Computed values

DD-RSH-CAM gives a neutral He interstitial in LiSrCuF6 (P312) (27-atom cell) a theoretical electronic gap between occupied and empty levels of 9.569 eV, a total magnetization of the cell of 6 μ_B and a largest local spin magnetic moment μ_spin of 1.619 μ_B. HSE06 gives Au substituting for As in NbAs (I41md) (1 in 18) a theoretical electronic gap between occupied and empty levels of 0.000 eV. LDA predicts that an arsenic dopant on a silicon site (AsSi) (site 1 of 4) in ordered Ge0.75Si0.25 (P3m1) (1 out of 12) has a theoretical electronic gap between occupied and empty levels of 0.000 eV. RS-DDH gives a chlorine dopant on a selenium site (ClSe) (site 1 of 3) in ordered GaSe0.375S0.625 (P1) (1 out of 6) (remark: doubtful) a theoretical electronic gap between occupied and empty levels of 0.000 eV, a total magnetization of the cell of 0.500 μ_B and a largest local spin magnetic moment μ_spin of 0.064 μ_B. optB88-vdW predicts that a platinum dopant on a zinc site (PtZn) in Cu2ZnGeTe4 (I-4) (1 out of 4) has a theoretical electronic gap between occupied and empty levels of 0.000 eV. HSE06+D3(BJ) predicts that a bismuth dopant on an arsenic site (BiAs) in As2Te3 (diarsenic tritelluride) (P-1) (1 out of 18) (remark: doubtful) has a theoretical electronic gap between occupied and empty levels of 0.167 eV. SCAN+rVV10 gives In6Ga2Te3Se5 (P3m1) a theoretical electronic gap between occupied and empty levels of 0.180 eV. LDA gives a neutral titanium vacancy (VTi) (site 2 of 2) in Ti2SnPtS8 (P3m1) (36 atoms per supercell) a theoretical electronic gap between occupied and empty levels of 0.189 eV. SCAN predicts that C (P6/mmm) has a theoretical electronic gap between occupied and empty levels of 0.000 eV. PBEsol gives a neutral mercury vacancy (VHg) (site 2 of 2) in MgCd2Hg2S5 (Imm2) (30 atoms per supercell) a theoretical electronic gap between occupied and empty levels of 0.000 eV. HSE06 predicts that a mercury dopant on a cadmium site (HgCd) in NaCdAs (F-43m) (Hg doping level: 25%) has a theoretical electronic gap between occupied and empty levels of 0.000 eV. r²SCAN predicts that Bi substituting for Cd in CdAs2 (I4122) (1 in 8) (remark: doubtful: the moment doesn't fit the electron count, so bands are partly filled on this k-mesh) has a theoretical electronic gap between occupied and empty levels of 0.000 eV. HSE06 gives a phosphorus dopant on a silicon site (PSi) (site 3 of 6) in ordered Sn0.3Ge0.1Si0.6 (Cm) (1 out of 18) a theoretical electronic gap between occupied and empty levels of 0.000 eV. HSE06 gives Mg substituting for Ag (5-fold site) in Ag2Cr2O7 (P-1) (1 in 8) a theoretical electronic gap between occupied and empty levels of 1.543 eV, a total magnetization of the cell of 1 μ_B and a largest local spin magnetic moment μ_spin of 0.965 μ_B. HSE06+D3(BJ) gives an indium dopant on a molybdenum site (InMo) (next to 3 S and 3 Se) in W2Mo2S5Se3 (Cm) (1 out of 4) a theoretical electronic gap between occupied and empty levels of 0.000 eV, a total magnetization of the cell of 1 μ_B and a largest local spin magnetic moment μ_spin of 0.180 μ_B. optB86b-vdW predicts that Sb4Te3 (C2/m) has a theoretical electronic gap between occupied and empty levels of 0.000 eV.